At the DFT-r2SCAN level, MnBaO2 (space group Pna2_1) shows a maximum altermagnetic splitting ΔE_max of 0.08 eV, an avg. altermagnetic splitting ΔE_avg of 0.010 eV and an E(lowest non-altermagnetic order) − E(lowest altermagnetic order) of 27.2 meV per magnetic atom.

At the DFT-r2SCAN level, Pb2Mn11As6 (space group P-3m1) shows a ΔH_f of -0.29 eV per atom.